DFT results

Al4 Co2 Ir3 (space group Pmmm), using the Co2Cu3Al4 cell parameters; DFT (PBEsol); D(E) averaged from about 0.2 eV below to about 0.2 eV above EF: 0.606 states/eV per atom; electron spin polarization in an energy window around EF: -54.98 %; largest atomic spin magnetic moment: 1.507 Bohr magnetons
Cu2 Mg1 Pd3 (space group P-3m1); rSCAN; D(E) averaged from about 0.2 eV below to about 0.2 eV above EF: 0.202 states/eV per atom
Ir3 Pd1 Pt1 (space group R3m), P = 2.5 GPa; BLYP; D(E) averaged from about 0.2 eV below to about 0.2 eV above EF: 1.249 states/eV per atom
Ag1 Cu2 I4 (space group P-42m); hybrid DFT (HSE06); D(E) averaged from about 0.2 eV below to about 0.2 eV above EF: 0.589 states/eV per atom
C2 Ga1 O1 Ti4 (space group P-6m2); LDA+U; D(E) averaged from about 0.2 eV below to about 0.2 eV above EF: 0.365 states/eV per atom
Ni1 Si2 Ta1 (space group Cmcm), using the ZrNiSi2 cell parameters; DFT (r2SCAN); D(E) averaged from about 0.2 eV below to about 0.2 eV above EF: 0.436 states/eV per atom; Voigt–Reuss–Hill shear modulus: 47.36 GPa; isotropic Young's modulus in the Voigt–Reuss–Hill (VRH) scheme: 125.9 GPa; isotropic Poisson ratio (VRH): 0.329; longitudinal sound speed in the polycrystalline material: 4.692 km s⁻¹; vt (polycrystal): 2.367 km s⁻¹
Al2 Cu3 Ni2 Ti3 (space group Pm); DFT (PBEsol) (remark: doubtful: it relaxed to a cell whose proportions differ from the given one's by over 8%); D(E) averaged from about 0.2 eV below to about 0.2 eV above EF: 0.965 states/eV per atom; electron spin polarization in an energy window around EF: 0.75 %; largest atomic spin magnetic moment: 0.262 Bohr magnetons
IrSi (space group Pmmn), on the lattice of NiSi; LAK; D(E) averaged from about 0.2 eV below to about 0.2 eV above EF: 0.670 states/eV per atom; average electron speed at the Fermi level: 3.779 10⁵ m/s
Cr1 Mn4 Nb5 (space group P4/mmm); DFT (PBEsol); D(E) averaged from about 0.2 eV below to about 0.2 eV above EF: 0.625 states/eV per atom; electron spin polarization in an energy window around EF: -7.55 %; largest atomic spin magnetic moment: 0.224 Bohr magnetons
Ag1 Co4 Ru5 (space group P4/mmm), [100] axis strained uniaxially by +2%; hybrid DFT (HSE06); D(E) averaged from about 0.2 eV below to about 0.2 eV above EF: 0.420 states/eV per atom; electron spin polarization in an energy window around EF: -13.67 %; largest atomic spin magnetic moment: 2.208 Bohr magnetons
Fe4 Ti3 V1 (space group P4/mmm); DFT (PBEsol); D(E) averaged from about 0.2 eV below to about 0.2 eV above EF: 0.839 states/eV per atom
Au3 La4 Ru1 (space group Pmm2); DFT (PBEsol); D(E) averaged from about 0.2 eV below to about 0.2 eV above EF: 0.718 states/eV per atom
B4 Hf1 Ti2 (space group Immm); SCAN+rVV10; D(E) averaged from about 0.2 eV below to about 0.2 eV above EF: 0.290 states/eV per atom
Fe5Co2Ni (space group R3m); hybrid DFT (HSE06); D(E) averaged from about 0.2 eV below to about 0.2 eV above EF: 0.217 states/eV per atom; electron spin polarization in an energy window around EF: 6.50 %; largest atomic spin magnetic moment: 3.312 Bohr magnetons
Ag1 Co1 Pt4 Ru2 (space group P4/mmm); PBEsol+SOC; D(E) averaged from about 0.2 eV below to about 0.2 eV above EF: 1.229 states/eV per atom; largest atomic spin magnetic moment: 1.897 Bohr magnetons; maximum on-site orbital magnetic moment (absolute value): 0.108 Bohr magnetons
Ga1 Pt2 (space group P6_3/mmc); hybrid DFT (HSE06); D(E) averaged from about 0.2 eV below to about 0.2 eV above EF: 0.201 states/eV per atom
Al1 Ni4 U1 (space group F-43m); BEEF-vdW; D(E) averaged from about 0.2 eV below to about 0.2 eV above EF: 1.681 states/eV per atom
Ag1 In2 Mn1 Te4 (space group I-42m), (001) plane strained biaxially by +1.5%; DFT (r2SCAN); D(E) averaged from about 0.2 eV below to about 0.2 eV above EF: 0.342 states/eV per atom; electron spin polarization in an energy window around EF: -65.71 %; largest atomic spin magnetic moment: 4.141 Bohr magnetons
Al2 C2 Cr3 Nb1 (space group P3m1); hybrid DFT (HSE06) (remark: doubtful: the average over energy may be far from the value at the Fermi level itself, and can even change the other way); D(E) averaged from about 0.2 eV below to about 0.2 eV above EF: 0.304 states/eV per atom
Au3 Ba1 Sr1 (space group Amm2), P = 6 GPa; SCAN; D(E) averaged from about 0.2 eV below to about 0.2 eV above EF: 0.416 states/eV per atom
Mn4CdGaC2 (space group P-6m2); DFT (r2SCAN); D(E) averaged from about 0.2 eV below to about 0.2 eV above EF: 0.343 states/eV per atom; electron spin polarization in an energy window around EF: -31.95 %; largest atomic spin magnetic moment: 2.834 Bohr magnetons
Ge2 Pt1 (space group Pnnm); DFT (PBEsol); D(E) averaged from about 0.2 eV below to about 0.2 eV above EF: 0.360 states/eV per atom; Voigt–Reuss–Hill shear modulus: 57.94 GPa; isotropic Young's modulus in the Voigt–Reuss–Hill (VRH) scheme: 151.8 GPa; isotropic Poisson ratio (VRH): 0.310; longitudinal sound speed in the polycrystalline material: 4.412 km s⁻¹; vt (polycrystal): 2.315 km s⁻¹
TaCu (space group P4/mmm); r2SCAN+SOC; D(E) averaged from about 0.2 eV below to about 0.2 eV above EF: 0.806 states/eV per atom
B1 Ru1 (space group P-6m2), P = 6 GPa; DFT (PBEsol); D(E) averaged from about 0.2 eV below to about 0.2 eV above EF: 0.261 states/eV per atom; average electron speed at the Fermi level: 6.887 10⁵ m/s
Zr3S4Te2 (space group P3m1), at 3 GPa; HSE06+D3(BJ); D(E) averaged from about 0.2 eV below to about 0.2 eV above EF: 0.140 states/eV per atom
Al3 Co2 Pt1 (space group P3m1); TPSS; D(E) averaged from about 0.2 eV below to about 0.2 eV above EF: 0.725 states/eV per atom; electron spin polarization in an energy window around EF: -45.59 %; largest atomic spin magnetic moment: 1.961 Bohr magnetons
In1 Ti7 (space group Cmmm), P = 3 GPa; DFT-LDA; D(E) averaged from about 0.2 eV below to about 0.2 eV above EF: 1.375 states/eV per atom
Se6 Ti2 Zr1 (space group C2/m), (001) plane strained biaxially by +2%; r2SCAN+D3(BJ); D(E) averaged from about 0.2 eV below to about 0.2 eV above EF: 0.105 states/eV per atom; energy relative to the unstrained structure: 3.424 meV per atom; mean biaxial stress (tension positive): 1.264 GPa
Ba2 Ca1 Nb1 S6 (space group C2/m), P = 2 GPa; DFT (r2SCAN); D(E) averaged from about 0.2 eV below to about 0.2 eV above EF: 0.653 states/eV per atom
Co1 S6 Ti3 (space group R-3); PBEsol+SOC; D(E) averaged from about 0.2 eV below to about 0.2 eV above EF: 0.478 states/eV per atom
Ag2 O2 Pt1 Se2 Sr2 (space group I4/mmm); DFT (PBEsol); D(E) averaged from about 0.2 eV below to about 0.2 eV above EF: 0.382 states/eV per atom; Voigt–Reuss–Hill shear modulus: 29.71 GPa; isotropic Young's modulus in the Voigt–Reuss–Hill (VRH) scheme: 79.32 GPa; elastic tensor component C11: 155.9 GPa; elastic tensor component C12: 81.98 GPa; elastic tensor component C13: 56.57 GPa
Nb, (110) plane strained biaxially by -1.6%; DFT (r2SCAN); D(E) averaged from about 0.2 eV below to about 0.2 eV above EF: 1.471 states/eV per atom; average electron speed at the Fermi level: 5.733 10⁵ m/s; energy relative to the unstrained structure: 3.818 meV per atom; mean biaxial stress (tension positive): -2.231 GPa